DFT results

C₁₄H₁₁Cl₂NO in P1̄ / r2SCAN+rVV10 / carbon 2p occupation number per atom: 2.7 / normalized first moment of the occupied C 2p projected density of states about the VBM: -5.70 eV / hydrogen 1s occupation number per atom: 0.7 / normalized first moment of the occupied H 1s projected density of states about the VBM: -6.68 eV / oxygen 2p occupation number per atom: 4.6 / normalized first moment of the occupied O 2p projected density of states about the VBM: -4.44 eV
InAl₂N₃ in Cc / r²SCAN / indium 5s occupation number per atom: 0.7 / normalized first moment of the occupied In 5s projected density of states about the VBM: -5.35 eV / indium 5p occupation number per atom: 1.0 / normalized first moment of the occupied In 5p projected density of states about the VBM: -2.53 eV / aluminum 3p occupation number per atom: 0.9 / normalized first moment of the occupied Al 3p projected density of states about the VBM: -3.03 eV
LaRh3Sb in Imma / r²SCAN / antimony 5s occupation number per atom: 1.5 / barycentre of the filled part of the Sb 5s band referenced to the Fermi energy: -10.44 eV / antimony 5p occupation number per atom: 3.3 / barycentre of the filled part of the Sb 5p band referenced to the Fermi energy: -3.99 eV
ZnInGa in C2/m / r²SCAN / gallium 4s occupation number per atom: 1.4 / barycentre of the filled part of the Ga 4s band referenced to the Fermi energy: -5.70 eV / gallium 4p occupation number per atom: 2.2 / barycentre of the filled part of the Ga 4p band referenced to the Fermi energy: -3.70 eV